| Crystal | Symmetry | Method | Theoretical band gap [eV] |
|---|---|---|---|
| ordered Sn0.4Ge0.6Se0.2Te0.8 | Imm2, no. 44 | HSE06 hybrid DFT | 0.19 |
| YTi6Sn4 | R-3m, no. 166 | HSE06 hybrid DFT | 0.00 |